Calculated properties

Within DFT (r2SCAN), S at the Σ9 (114)[1-10] symmetric tilt grain boundary in bcc Mo (one solute atom per 0.84 nm²) (remark: not checked against measurements) is found to have a surface segregation energy from a substitutional site in bulk Mo, solute at its most stable site on either fracture surface (negative if bound) of -4.98 eV. cyclo[CH(SiI3)CHCHCHCH] adsorbed on Si-terminated C54-TiSi2(111) was studied in rev-vdW-DF2, where its shortest C-Si distance (adsorbate C, surface Si) equals 1.98 Å, its maximum I–Si bond distance in the adsorbate equals 2.48 Å, its Si–C bond length in the adsorbate equals 1.91 Å and its maximum C–C bond distance in the adsorbate equals 1.55 Å.